HSE06 hybrid DFT run on monoclinic zirconium(IV) oxide, N-N pair (N_O–N_O), charge +1, spin 1/2, on the O site with 3 Zr at a mean 2.09 Å and the O site with 3 Zr at a mean 2.09 Å, about C1 symmetry, nucleus: O with 3 Zr at 2.06 to 2.12 Å, 2.74 Å from the atom with the most spin finished: principal ¹⁷O hyperfine value (smallest in size) = -3.14 MHz, principal ¹⁷O hyperfine value (middle in size) = -3.16 MHz, principal ¹⁷O hyperfine value (largest in size) = -12.2 MHz, core-polarization part of the isotropic ¹⁷O hyperfine coupling = 2.27 MHz
HSE06 hybrid DFT run on bixbyite In2O3 in Ia-3, interstitial N, charge +2, spin 1/2, about C1 symmetry, nucleus: O with 1 N at 1.34 Å and 2 In at 2.27 to 2.32 Å, 1.34 Å from the atom with the most spin finished: principal ¹⁷O hyperfine value (smallest in size) = 9.16 MHz, principal ¹⁷O hyperfine value (middle in size) = 11.8 MHz, principal ¹⁷O hyperfine value (largest in size) = -74.0 MHz, core-polarization part of the isotropic ¹⁷O hyperfine coupling = 21.5 MHz
HSE06 hybrid DFT run on tetragonal SrTiO3 in I4/mcm, Zn on Ti's site, charge -1, spin 1/2, about C1 symmetry, nucleus: O with 1 Ti at 1.83 Å, 1 Zn at 2.06 Å and 3 Sr at 2.60 to 2.81 Å, 3.04 Å from the atom with the most spin (remark: this charge is never the stable one; some of the distortion may be the host's own) finished: principal ¹⁷O hyperfine value (smallest in size) = -2.19 MHz, principal ¹⁷O hyperfine value (middle in size) = -2.21 MHz, principal ¹⁷O hyperfine value (largest in size) = -12.0 MHz, core-polarization part of the isotropic ¹⁷O hyperfine coupling = 2.68 MHz
HSE06 hybrid DFT run on baddeleyite-type hafnium(IV) oxide, C-Si pair (C_O–Si_Hf), charge -1, spin 1/2, on the O site with 4 Hf at a mean 2.20 Å, about C1 symmetry, nucleus: O with 1 Si at 1.66 Å and 2 Hf at 2.06 to 2.14 Å, 2.74 Å from the atom with the most spin (remark: this charge is never the stable one) finished: principal ¹⁷O hyperfine value (smallest in size) = -4.24 MHz, principal ¹⁷O hyperfine value (middle in size) = -4.27 MHz, principal ¹⁷O hyperfine value (largest in size) = -11.1 MHz, core-polarization part of the isotropic ¹⁷O hyperfine coupling = 1.52 MHz